DFT results

When a full inhibitor layer of butanethiol (bound by BuSH + OH* → C4H9S* + H2O) on hexagonal La₂O₃(0001) surface with a hydroxyl density of 10.0 OH/nm² (inhibitor coverage 5.8 nm⁻² (molecules), 1.20 nm² cell) is calculated with r2SCAN+rVV10 (remark: the slab has a lower form), the mean d_S-La at the adsorbate-surface interface is 3.07 Å, the average Bader partial charge of the largest surface-bound fragment of a molecule is -0.68 e and the change in cell dipole moment relative to the uninhibited surface, positive with the positive end outward is -0.75 e Å.